DFT results

Task: estimate the optB88-vdW result for cubic Cs$_{2}$SeI$_{6}$ in Fm-3m (remark: doubtful).
Answer: m$_{h}$* (harmonic average over directions) 0.842 mₑ

Q: What does BEEF-vdW give for tetragonal RbCsH$_{2}$Cl$_{4}$ in I422 (remark: doubtful)?
A: The m$_{h}$* (harmonic average over directions) is 1.786 mₑ.

Q: What does LDA give for Al6Se5S in P3m1 (+1.5% biaxial strain in the (0001) plane)?
A: The m$_{h}$* (harmonic average over directions) is 0.541 mₑ.

Task: estimate the TASK result for rhombohedral BiLuO$_{3}$ in R3c (remark: doubtful).
Answer: m$_{h}$* (harmonic average over directions) 2.179 mₑ

Q: What does GLLB-SC give for tetragonal Bi$_{4}$Sr$_{4}$K$_{2}$RbCs in I4mm?
A: The m$_{h}$* (harmonic average over directions) is 1.012 mₑ.

Q: What does r2SCAN give for trigonal Al$_{5}$InP$_{2}$As$_{4}$ in P3m1?
A: The m$_{h}$* (harmonic average over directions) is 0.311 mₑ and the median optical transition energy E$_{med}$ is 4.846 eV.

Task: estimate the PBEsol result for monoclinic NBT (NaBiTi$_{2}$O$_{6}$) in C2/m (remark: doubtful).
Answer: m$_{h}$* (harmonic average over directions) 1.439 mₑ

Q: What does rVV10 give for CB4Cl6O in R3m (at 0.5 GPa) (remark: doubtful)?
A: The m$_{h}$* (harmonic average over directions) is 5.407 mₑ.

Q: What does r2SCAN+D4 give for C28H24N2O4S4 in P-1 (at 2 GPa) (remark: doubtful)?
A: The m$_{h}$* (harmonic average over directions) is 8.859 mₑ.

Q: What does r2SCAN give for orthorhombic NbTaNa$_{2}$O$_{6}$ in Imm2 (remark: doubtful)?
A: The m$_{h}$* (harmonic average over directions) is 1.621 mₑ.

Q: What does rSCAN give for HgGa2Te2Se2 in P1?
A: The m$_{h}$* (harmonic average over directions) is 0.261 mₑ.

Task: estimate the MS2 result for LT-PtTiGe (sheared by +2.4% between the [001] and [110] axes).
Answer: m$_{h}$* (harmonic average over directions) 0.651 mₑ